DFT results

* hydrogen-passivated germanium (001) surface with 2×1 periodicity, reaction SnCl4(g) + H* → SnCl3* + HCl(g) (exchange with a surface group; the two bonds swap partners) at a surface Ge atom, in-plane supercell area 2.56 nm²: r²SCAN+rVV10 (remark: not checked against measurements) E_ads before reaction (negative = bound) -0.45 eV, ΔE_rxn from the separated reactants to the separated products -0.56 eV
* hydroxylated α-cristobalite SiO2(101) with 4.9 single silanols per nm², reaction O-Ni(acac)* + H2 → O-NiH* + Hacac (co-reactant's ligand exchange; following O-H* + Ni(acac)2 → O-Ni(acac)* + Hacac; the grafted Ni is bonded to one O and one OH of the surface), in-plane supercell area 1.63 nm²: ωB97M-V//r²SCAN+rVV10 (remark: not checked against measurements) E_ads before reaction (negative = bound) -0.10 eV, ΔE_rxn from the separated reactants to the separated products 2.05 eV, E_rxn at the most stable site found (separated products vs. separated reactants) 1.94 eV, energy of reaction from isolated reactants to adsorbed products, before any product desorbs 1.11 eV, E_des of the gaseous product 0.94 eV
* H-terminated Si(100)-(2×1) with one H per dimer atom, reaction Si-H* + Si(OEt)4 → Si-OEt* + SiH(OEt)3 (ligand's swap with surface hydrogen), A_cell = 1.18 nm²: r²SCAN+rVV10 (remark: not checked against measurements) adsorption energy E_ads of the reactant (negative = exothermic) -0.58 eV, ΔE_rxn (separated reactants → separated products) 0.41 eV, ΔE from infinitely separated reactants to infinitely separated products for the best of the sites tested 0.34 eV, E(adsorbed products before desorption) − E(separated reactants) -0.06 eV, desorption energy E_des of the gaseous product 0.47 eV